| Compound | Space group | System | Functional | d(H···O) from the defect H to the closest acceptor it faces [Å] | d(N–H) at the defect [Å] |
|---|---|---|---|---|---|
| rhombohedral LaAlO₃ | R3̄c | hydrogen interstitial defect next to nitrogen on the oxygen site (Hᵢ–N_O), charge 0, C1 symmetry | RPBE at r2SCAN's lattice | 2.01 | 1.015 |